| Compound | Symmetry | Method | Temperature derivative of pressure at constant volume and 300 K from a machine-learned interatomic potential [MPa/K] |
|---|---|---|---|
| SrPbLaF7 | Cm, no. 8 | PET-MAD | 1.38 |
| ZrOsSb | F-43m, no. 216 | PET-OMAD | 3.82 |
| ZnSiAs2 | P-4m2, no. 115 | PET-OMAD | 0.96 |
| K2HgSiSe4 | I-42m, no. 121 | PET-OMAD | 1.97 |
| K2LiVF6 | Fm-3m, no. 225 | PET-OMat | 5.22 |
| CaF2 | P-62m, no. 189 | PET-OMAD | 8.23 |
| Li4Ni3Zn3 | R3m, no. 160 | PET-OMat | 4.79 |
| Nb4SnB2S | P-6m2, no. 187 | PET-OMat | 3.01 |